Compound, Space group, Theory, Remark, Electron-phonon coupling constant λ, Transport electron-phonon coupling constant λtr along a, b-axis transport EPC constant, c-axis transport electron–phonon coupling constant, "Logarithmic mean phonon energy, ω_log [meV]"
orthorhombic Ta₃B₄, "Immm, No. 71", DFT (PBEsol), not checked against measurements, 0.340, 0.333, 0.353, 0.352, 30.1